orthorhombic Zr$_{2}$PbBaO$_{6}$ (#38), at a pressure of 9 GPa by SCAN (remark: doubtful) -> CBM effective mass 0.94 m_e
hexagonal Li$_{3}$P by CHGNet 0.3.0 (machine-learned potential) (remark: without LO-TO splitting) -> highest phonon wavenumber at q = 0 (without LO–TO splitting) 433 cm⁻¹
orthorhombic ZrBi$_{2}$PbO$_{6}$ (#25) by TPSS -> CBM effective mass 0.55 m_e
GaAlO3 (R3m) by MACE-MPA-0+D3(BJ) (machine-learned potential) -> formation energy per atom -2.56 eV/atom
GeSi2N4 (P21/m), +1.5% biaxial strain in the (001) plane by PET-OMat-S (machine-learned potential) -> strain energy per atom 6.341 meV atom⁻¹, ⟨σ$_{∥}$⟩ (tension positive) 5.838 GPa
tetragonal AlFe$_{2}$Mo (#139), (001) in-plane biaxial strain of -3% by r²SCAN -> total magnetic moment per atom 0.00 μ_B/atom
ZrNbN2 (P4/mmm) by PBE -> mean atomic volume 11.4 Å^3/atom
monoclinic AlGeSiO$_{6}$ (#3) by PET-OMAD-S (machine-learned potential) -> mean atomic volume 16.0 Å^3/atom
Hf4C3Si (P63/mmc) by revPBE -> theoretical VBM–CBM gap 0.00 eV
L10 NiFe (P4/mmm), +1.8% shear strain between [110] and [001] by PBEsol -> theoretical VBM–CBM gap 0.00 eV
t-HfO$_{2}$, (001) in-plane biaxial strain of +1.5% by PBE -> strain energy per atom 8.531 meV atom⁻¹, ⟨σ$_{∥}$⟩ (tension positive) 8.127 GPa
Ag5FCl4 (I4/mmm) by LDA (remark: doubtful: the gap is so narrow that the bands may be crossed or inverted) -> theoretical direct gap E$_{g}$,dir 0.985 eV
B1 MgS, (111) in-plane biaxial strain of +1.5% by PBE -> theoretical VBM–CBM gap 2.63 eV
phenacite-type Ge$_{3}$N$_{4}$, P63/m before relaxation by PBE (remark: doubtful: it includes the strain energy of another functional's geometry) -> relative energy vs. the P31c polymorph 2.44 meV atom⁻¹
tetragonal TaAlO$_{4}$ (#88) by HSE06@PBE -> theoretical VBM–CBM gap 5.53 eV
monoclinic MnCuSe$_{2}$O$_{6}$ (#14) by r²SCAN -> highest spin magnetic moment among all atomic sites 4.490 μB